DFT results

According to PBEsol, orthorhombic VAsSiO (space group Pmma) has an electronic density of states near the Fermi level (within about 0.2 eV) of 0.501 states/eV per atom, a spin polarization near the Fermi level of 25.17 % and a largest local magnetic moment (spin contribution) of 1.278 Bohr magnetons.